First-principles data

* IrH(PF₃)₄(a) → IrH(PF₃)₃(a) + PF₃(a) on phosphorus-precovered iridium (111) at 5.0 P nm⁻², A = 1.61 nm²: RPBE//rev-vdW-DF2 (remark: this method puts whole depositions too far uphill; the surface itself rearranges; the layer rearranges into a higher form than its reference, and a lower one may exist) reaction energy at infinite separation of the adsorbed species -0.62 eV